Simulation summary

TASK run on O_i near the a-HfO2/a-In3GaZn2O8 interface, 4.3 Å into the amorphous In3GaZn2O8 from interface 2, bonded to 2 In + 2 Zn at charge +2, bonded to 3 In + 1 Zn at charge -2 (remark: one site in one model; includes a wider rearrangement of the stack; the defect moves or rebonds away from this site; not converged with the cell's size; the same calculation in HSE06 missed its lab check) finished: defect effective U parameter centered on charge state 0 = 0.19 eV
TASK run on a Ge vacancy near the interface of pseudomorphic Ge on Si(001), 8.0 Å into the Ge from interface 1, at a site bonded to 4 Ge (remark: one site in one model; the same calculation in HSE06 missed its lab check) finished: defect effective U parameter centered on charge state -1 = 0.26 eV
DFT (r2SCAN) run on interstitial H near the interface of SiO2 on relaxed Si0.25Ge0.75(001), 0.4 Å into the Si0.25Ge0.75 from interface 1, bonded to 2 Si at charge +1, bonded to 1 Si at charge -1 (remark: one site in one model; its rebonding leaves an atom further out short of a bond; the same calculation in HSE06 missed its lab check) finished: defect effective U parameter centered on charge state 0 = -0.45 eV
hybrid DFT (HSE06) run on interstitial H near the interface between nitrided SiO2 and the polar faces of 4H-SiC, 0.3 Å into the amorphous SiO2 from interface 2, the C face, (000-1), of 4H-SiC against nitrided SiO2, bonded to 1 N at charge +1, bonded to 1 C at charge -1 (remark: one site in one model; includes a wider rearrangement of the stack; its rebonding leaves an atom further out short of a bond; this method missed its lab check) finished: defect effective U parameter centered on charge state 0 = -0.19 eV
TASK run on extra germanium atom in an interstitial position near the boundary between HfO2/SiO2 and the (001) face of Si0.75Ge0.25 strained to match silicon, 7.0 Å into the Si0.75Ge0.25 from interface 4, the lower (001) face of Si0.75Ge0.25 against SiO2, bonded to 2 Ge + 4 Si at charge +2, bonded to 3 Si at charge -2 (remark: one site in one model; not converged with the cell's size; the same calculation in HSE06 missed its lab check) finished: defect effective U parameter centered on charge state -1 = 0.28 eV
DFT (r2SCAN) run on N vacancy near the interface of SiO2 on the polar faces of GaN, 5.9 Å into the GaN from interface 2, the N face, (000-1), of GaN against SiO2, at a site bonded to 4 Ga (remark: one site in one model; the same calculation in HSE06 missed its lab check) finished: defect effective U parameter centered on charge state +1 = 2.35 eV
hybrid DFT (HSE06) run on N on O's site near the interface of amorphous Al2O3 on amorphous InGaZnO4, 0.4 Å into the amorphous Al2O3 from interface 2, at a site bonded to 2 Al + 2 In (remark: one site in one model; includes a wider rearrangement of the stack; not converged with the cell's size; this method missed its lab check) finished: defect effective U parameter centered on charge state +2 = 0.59 eV
HISS run on vacant Ge site near the boundary between GeO2 and a Ge(001) substrate, 0.1 Å into the amorphous GeO2 from interface 2, at a site bonded to 1 Ge + 3 O (remark: one site in one model; the defect moves or rebonds away from this site; includes a wider rearrangement of the stack; the carrier is trapped on other atoms nearby; not converged with the cell's size; the same calculation in HSE06 missed its lab check) finished: defect effective U parameter centered on charge state 0 = 3.13 eV
HISS run on In on P's site near the interface of pseudomorphic In0.5Ga0.5As on InP(001), 2.1 Å into the InP from interface 1, at a site bonded to 4 In (remark: one site in one model; the same calculation in HSE06 missed its lab check) finished: defect effective U parameter centered on charge state +1 = 0.32 eV, defect effective U parameter centered on charge state 0 = 0.35 eV, defect effective U parameter centered on charge state -1 = 0.46 eV
HISS run on V_O near the a-Al2O3/bixbyite-In2O3(001) interface, 3.1 Å into the amorphous Al2O3 from interface 2, at a site bonded to 3 Al (remark: one site in one model; not converged with the cell's size; a lower structure may be missing; the same calculation in HSE06 missed its lab check) finished: defect effective U parameter centered on charge state +1 = -1.43 eV
hybrid DFT (HSE06) run on O vacancy in the vicinity of the a-SiO2/a-Y2O3 interface, 1.3 Å into the amorphous SiO2 from interface 1, at a site bonded to 2 Si + 1 Y (remark: one site in one model; includes a wider rearrangement of the stack; not converged with the cell's size; this method missed its lab check) finished: defect effective U parameter centered on charge state +1 = -1.04 eV
DFT (r2SCAN) run on O vacancy near the interface of SiO2 on the polar faces of Al0.25Ga0.75N, 3.6 Å into the amorphous SiO2 from interface 1, the metal face, (0001), of Al0.25Ga0.75N against SiO2, at a site bonded to 2 Si (remark: one site in one model; the same calculation in HSE06 missed its lab check) finished: defect effective U parameter centered on charge state +1 = 0.57 eV
TASK run on interstitial hydrogen close to the interface of a-Al2O3 on 1L MoS2, 5.7 Å into the amorphous Al2O3 from interface 2, bonded to 1 O at charge +1, bonded to 2 Al at charge -1 (remark: one site in one model; its depth differs with its charge; the same calculation in HSE06 missed its lab check) finished: defect effective U parameter centered on charge state 0 = -4.39 eV
DFT (r2SCAN) run on interface-adjacent O interstitial in the Al2O3/GaN(0001) heterostructure, 0.0 Å into the GaN from interface 2, the N face, (000-1), of GaN against Al2O3, bonded to 3 Ga at charge +2, bonded to 3 Al at charge -2 (remark: one site in one model; includes a wider rearrangement of the stack; the defect moves or rebonds away from this site; its depth differs with its charge; the same calculation in HSE06 missed its lab check) finished: defect effective U parameter centered on charge state +1 = -0.76 eV
HISS run on interstitially incorporated C close to where the Al2O3 film meets the 4H-SiC(0001) substrate, 4.0 Å into the amorphous Al2O3 from interface 2, the C face, (000-1), of 4H-SiC against Al2O3, bonded to 1 Al + 2 O at charge +2, bonded to 5 Al at charge -4 (remark: one site in one model; includes a wider rearrangement of the stack; not converged with the cell's size; its depth differs with its charge; the same calculation in HSE06 missed its lab check) finished: defect effective U parameter centered on charge state 0 = 2.38 eV, defect effective U parameter centered on charge state -1 = -0.79 eV, defect effective U parameter centered on charge state -2 = 0.00 eV
HISS run on interstitial H near the interface of SiO2 on relaxed Si0.75Ge0.25(001), 0.2 Å into the Si0.75Ge0.25 from interface 1, bonded to 2 Si at charge +1, bonded to 1 Si at charge -1 (remark: one site in one model; its depth differs with its charge; the same calculation in HSE06 missed its lab check) finished: defect effective U parameter centered on charge state 0 = -0.29 eV